DFT results

C20H19O4NS (space group P1) by r²SCAN+D4 -> density 1.41 g/cm³, energy above competing phases 191 meV/atom
F8 Mg3 Na2 (space group C2/m) by r2SCAN meta-GGA -> density 2.79 g/cm³, energy above competing phases 40 meV/atom, cohesive energy 4.65 eV/atom